Simulation summary

Formula, Symmetry, System, Functional, Calculated band gap [eV], observed
NbTaO5, No. 6, -, LDA, 1.65, -
Ga5P2As2Sb, Cm, +1% biaxial strain in the (001) plane, LDA, 0.36, -
HgZnBr4, -, "2D form, +1.2% biaxial strain in its plane", HSE06@PBE, 3.21, -
ZnCdS2, No. 160, -, GLLB-SC, 2.49, -
tetragonal ZnF2, -, -3% uniaxial strain along [001], GW (G0W0 from PBE), 6.96, unstrained ZnF2 (P42/mnm): band gap = 7.0 eV
Bi2OSCl2, No. 115, on the lattice of Bi2OSBr2, PBE+D3(BJ), 1.21, -
SnGeSi14, No. 111, "-4.5% uniaxial strain along [100], other dimensions held", GFN1-xTB (tight binding), 0.00, -
scheelite-type HfGeO4, -, -, HSE06@PBE, 6.24, -
AlCoMoTi, No. 216, -, r2SCAN, 0.00, -
AlInN2, P3m1, -, GW (G0W0 from PBE), 1.63, "Al0.5In0.5N (alloy, wurtzite, P63mc): optical gap = 2.56 eV (film, sputtered on sapphire, degenerate n-type 10^20-10^21 cm-3, Burstein-Moss shifted)"
hexagonal Ag2O, No. 164, "+4.5% biaxial strain in the (0001) plane, other dimensions held", PBEsol+SOC, 0.00, unstrained Ag2O (Pn-3m): band gap = 1.2 eV
NbHf2TiSi4, No. 47, -, PBEsol, 0.00, -